compound	space group	system	functional	remark	principal ¹¹B hyperfine coupling constant of smallest magnitude [MHz]	¹¹B principal hyperfine component A2 (intermediate in magnitude) [MHz]	largest-magnitude principal value of the ¹¹B hyperfine tensor [MHz]	core spin-polarisation contribution to the ¹¹B Fermi contact term [MHz]
BN	F-43m, cubic	substitutional C impurity at the B site (CB), charge 0, spin 1/2, about C3v symmetry, nucleus: B with 4 N at 1.55 to 1.60 Å, 2.56 Å from the atom with the most spin, mean of 6 alike	HSE06	this charge is never the stable one; in a test radical the isotropic part was over 25% off the all-electron value	2.98	3.78	6.77	-0.87